NiPTe3 in C2/m, no. 12 by r²SCAN+rVV10 => exfoliation energy 18.7 meV/Å², exfoliation energy without the dispersion term 3.91 meV/Å²
Sr2IrZn in R3m, no. 160 by r²SCAN+rVV10 => exfoliation energy 36.2 meV/Å², exfoliation energy without the dispersion term 28.3 meV/Å²
CrGeTe3 in R-3, no. 148 by r²SCAN+rVV10 => exfoliation energy 18.3 meV/Å², exfoliation energy without the dispersion term 3.9 meV/Å²
NdTe2Se in Cmcm, no. 63 by optB86b-vdW => exfoliation energy 26.1 meV/Å²
TaSe5 in Cmcm, no. 63 by r²SCAN+rVV10 => exfoliation energy 17.6 meV/Å², exfoliation energy without the dispersion term 3.72 meV/Å²
ordered HfSe1.5S1.5 in Pm, no. 6 by optB88-vdW => exfoliation energy 22.3 meV/Å²
rhombohedral Sb2Se3 in R-3m by r²SCAN+D4 => exfoliation energy 16.5 meV/Å², exfoliation energy without the dispersion term 4.92 meV/Å²
AsS2 in C2/m, no. 12 by rev-vdW-DF2 => exfoliation energy 21.2 meV/Å²
TiTaSe in P4/nmm, no. 129 by optB86b-vdW => exfoliation energy 31.9 meV/Å²
Ge4Se9 in Pca21, no. 29 by r²SCAN+rVV10 => exfoliation energy 12.3 meV/Å², exfoliation energy without the dispersion term 2.14 meV/Å²
BiSb2Se2 in C2/m, no. 12 by r²SCAN+D4 => exfoliation energy 25.2 meV/Å²
MnSnI4 in P2/c by r²SCAN+U+rVV10 => exfoliation energy 12.2 meV/Å²